Calculated properties

Calculations on PbGeO4 [P21/c] with WC (remark: doubtful: the cell and its end members may not have kept one structure) yield an alloy formation enthalpy from the Pa-3 parent compounds PbO₂ and GeO₂ of -0.403 meV/atom.